Calculated properties

When gaseous BH2(NMe3) (name: dihydrido(trimethylamine)boron) is calculated with binary-encounter-Bethe (BEB) theory on Hartree-Fock orbitals with an ωB97M-V threshold (remark: not checked against measurements), the total electron-impact ionization cross section at 8 eV is 0.832 Å², the total electron-impact ionization cross section at 10 eV is 1.39 Å², the total electron-impact ionization cross section at 12 eV is 1.86 Å², the total electron-impact ionization cross section at 15 eV is 2.84 Å², the total electron-impact ionization cross section at 20 eV is 5.45 Å² and the total electron-impact ionization cross section at 30 eV is 9.60 Å². We ran binary-encounter-Bethe (BEB) theory on Hartree-Fock orbitals with an ωB97M-V threshold on gaseous SnH2(NH2) (name: amidodihydridotin) (remark: not checked against measurements) and found that its total electron-impact ionization cross section at 8 eV is 0.0352 Å², its total electron-impact ionization cross section at 10 eV is 0.389 Å², its total electron-impact ionization cross section at 12 eV is 0.815 Å², its total electron-impact ionization cross section at 15 eV is 1.95 Å², its total electron-impact ionization cross section at 20 eV is 3.74 Å² and its total electron-impact ionization cross section at 30 eV is 6.03 Å².